{"compound": "Al", "space_group": "#225", "system": "Ti-S pair (Ti on Al's site and S off-centre on a vacant Al site), separated by 4.29 Å, their lattice sites by 3.99 Å, no host atom adjacent to both, 3 Al around S, 108-site supercell", "method": "PBEsol on rescaled r2SCAN geometries", "remark": "the same calculation in r2SCAN missed its lab check on indium's pairs in Cu and Ag; takes r2SCAN's k-mesh correction, which is too large for this functional; may include binding to the vacancy beside S; the interaction reaches far, so further shells and periodic images may matter", "binding energy (positive if they attract) [eV]": 0.197}
{"compound": "1H-WS2 monolayer, free-standing, with one top-side S point vacancy and one Li atom", "method": "rev-vdW-DF2 on r2SCAN+rVV10 geometries", "remark": "the same calculation in r2SCAN+rVV10 missed its lab check", "binding energy (at its deepest site, against the free atom, positive if bound) [eV]": 2.26, "energy relative to an adatom on the pristine sheet (at its deepest site) [eV]": -0.97}
{"compound": "isolated Ta atom on free-standing monolayer h-BN with a tetravacancy (one N and its 3 neighbours removed) whose 6 rim sites are occupied by O", "method": "HSE06+rVV10 on r2SCAN+rVV10 geometries", "remark": "the same calculation in r2SCAN+rVV10 missed its lab check", "binding energy (at its deepest site, against the free atom, positive if bound) [eV]": 0.92, "energy relative to the free atom (at the transition state for passing through) [eV]": -0.30, "energy relative to an adatom on the pristine sheet (at its deepest site) [eV]": -0.24, "energy relative to an adatom on the pristine sheet (at the transition state for passing through) [eV]": 0.38}
{"compound": "Co adatom on freestanding h-BN monolayer with one B vacancy and 3 O substituents on its rim", "method": "HSE06+rVV10 on r2SCAN+rVV10 geometries", "remark": "the same calculation in r2SCAN+rVV10 missed its lab check", "binding energy (at its deepest site, against the free atom, positive if bound) [eV]": 0.45, "energy relative to the free atom (at the transition state for passing through) [eV]": 1.95, "energy relative to an adatom on the pristine sheet (at its deepest site) [eV]": -0.18, "energy relative to an adatom on the pristine sheet (at the transition state for passing through) [eV]": 2.22}
{"compound": "one K atom on free-standing monolayer 1H-MoS2 with one S vacancy in the upper face", "method": "r2SCAN+rVV10", "remark": "this method missed its lab check", "binding energy (at its deepest site, against the free atom, positive if bound) [eV]": 3.02, "energy relative to the free atom (at the transition state for passing through) [eV]": 7.01, "energy relative to bulk K (at its deepest site) [eV]": -2.10, "energy relative to bulk K (at the transition state for passing through) [eV]": 7.93, "energy relative to an adatom on the pristine sheet (at its deepest site) [eV]": -1.08, "energy relative to an adatom on the pristine sheet (at the transition state for passing through) [eV]": 8.95}
{"compound": "Cu", "space_group": "#225", "system": "Al-Mn pair (Al on Cu's site and Mn on Cu's site), separated by 2.65 Å, their lattice sites by 2.53 Å, 4 host atoms adjacent to both, 108-site supercell", "method": "PBEsol on rescaled r2SCAN geometries", "remark": "the same calculation in r2SCAN missed its lab check on indium's pairs in Cu and Ag", "binding energy (positive if they attract) [eV]": -0.047}
{"compound": "Pt adatom on a free-standing 1H-MoS2 monolayer with two neighbouring V_S2 column vacancies, top and bottom S missing in each", "method": "HSE06+rVV10 on r2SCAN+rVV10 geometries", "remark": "the same calculation in r2SCAN+rVV10 missed its lab check", "binding energy (at its deepest site, against the free atom, positive if bound) [eV]": 5.51, "energy relative to the free atom (at the transition state for passing through) [eV]": -4.11, "energy relative to an adatom on the pristine sheet (at its deepest site) [eV]": -2.63, "energy relative to an adatom on the pristine sheet (at the transition state for passing through) [eV]": -1.22}
{"compound": "single Sr atom on freestanding graphene with a four-atom vacancy (one C atom and its three neighbours missing)", "method": "rev-vdW-DF2 on r2SCAN+rVV10 geometries", "remark": "the same calculation in r2SCAN+rVV10 missed its lab check", "binding energy (at its deepest site, against the free atom, positive if bound) [eV]": 3.69, "energy relative to the free atom (at the transition state for passing through) [eV]": -1.57, "energy relative to an adatom on the pristine sheet (at its deepest site) [eV]": -2.76, "energy relative to an adatom on the pristine sheet (at the transition state for passing through) [eV]": -0.64}
{"compound": "one Pd atom on free-standing nanoporous graphene with a pore made by removing one carbon hexagon, its 6 rim atoms replaced by N", "method": "rev-vdW-DF2 on r2SCAN+rVV10 geometries", "remark": "the same calculation in r2SCAN+rVV10 missed its lab check", "binding energy (at its deepest site, against the free atom, positive if bound) [eV]": 3.33, "energy relative to an adatom on the pristine sheet (at its deepest site) [eV]": -2.03}
{"compound": "Ir", "space_group": "#225", "system": "N-O pair (interstitial N and O off-centre on a vacant Ir site), supercell of 108 sites, d(N–O) = 3.11 Å, no host neighbors in common, CN(N–Ir) = 4, CN(O–Ir) = 3", "method": "r2SCAN meta-GGA", "remark": "not checked against measurements; may include binding to the vacancy beside O; the interaction reaches far, so further shells and periodic images may matter", "binding energy (positive if they attract) [eV]": 0.368}
{"compound": "Ir adatom on a free-standing 1T-ZrS2 monolayer containing a single top-layer S vacancy", "method": "HSE06+rVV10 on r2SCAN+rVV10 geometries", "remark": "the same calculation in r2SCAN+rVV10 missed its lab check", "binding energy (at its deepest site, against the free atom, positive if bound) [eV]": 6.63, "energy relative to the free atom (at the transition state for passing through) [eV]": -4.63, "energy relative to an adatom on the pristine sheet (at its deepest site) [eV]": -1.50, "energy relative to an adatom on the pristine sheet (at the transition state for passing through) [eV]": 0.51}
{"compound": "single Ru atom on suspended h-BN monolayer with a tetravacancy centred on one N whose 6 edge atoms are each terminated by one H", "method": "RPBE on r2SCAN+rVV10 geometries", "remark": "the same calculation in r2SCAN+rVV10 missed its lab check; a lower state that displaces an atom of the sheet isn't counted", "binding energy (at its deepest site, against the free atom, positive if bound) [eV]": 0.40, "energy relative to an adatom on the pristine sheet (at its deepest site) [eV]": -0.06}